DFT results

## W3SeS4Te (space group Cm)
PET-OMat-S+D3(BJ) (machine-learned potential) results
volume: 19.4 A^3/atom

## Sr2CaSnTe4 (space group P2/m), lead replacing tin, 1/4 substitution
r2SCAN results
cell length a: 8.041 Å
cell length b: 4.638 Å
cell parameter along the c axis: 8.057 Å
average nearest-neighbor distance at the 6-coordinate dopant site: 3.271 Å
atomic volume change ΔΩ/Ω0: 0.423 %

## Sr2RuCoO6 (space group C2/m)
HSE06 results
maximum spin magnetic moment on a single atom: 3.174 Bohr magnetons

## LaLuAl2O6 (space group Imm2), neutral lanthanum monovacancy, 40-atom simulation cell, with respect to the elemental phases
PBEsol results
ΔEf: 12.95 eV

## FePd3 (space group R-3m), (11-20)-oriented surface, t_film = 6.8 Å
EAM (force field) results
surface energy σ: 1.79 J/m²

## Y2MnSe4 (space group Fd-3m)
evGW@r2SCAN results
calculated widest DOS gap near the Fermi level EF: 1.873 eV
calculated HOMO-LUMO gap: 1.873 eV

## TiRuCoGe (space group F-43m)
PET-OMat-S (machine-learned potential) results
longitudinal sound velocity vl (polycrystalline): 5.346 km s⁻¹
polycrystalline transverse sound velocity: 2.102 km s⁻¹
Debye temperature ΘD from the average sound velocity: 298.3 K

## Co3PtNi2 (space group P3m1), (11-20)-oriented surface, t_film = 5.1 Å
r2SCAN results
vacuum work function: 4.57 eV

## VW3Co4Ge4 (space group Pm)
BLYP results
N(E) within ~0.4 eV of EF: 0.738 states/eV per atom

## V3WRu2, (010) thin film, parent-cubic {110} orientation, thickness of about 13 Å, with replacement of the outermost ruthenium by cobalt
r2SCAN results
N(E) within ~0.2 eV of EF: 0.655 states/eV per atom

## HfSnPtSe6 (space group R3), sheet, 3 layers
r2SCAN+D3(BJ) results
effective mass of electrons: 1.47 m_e

## FeCo2Ni (space group R3m), gallium replacing nickel, 25% Ga substitution
SOGGA results
N(E) within ~0.4 eV of EF: 1.090 states/eV per atom
spin polarization near EF: -41.76 %
net magnetic moment of the simulation cell (spin only): 23.23 Bohr magnetons
maximum spin magnetic moment on a single atom: 2.251 Bohr magnetons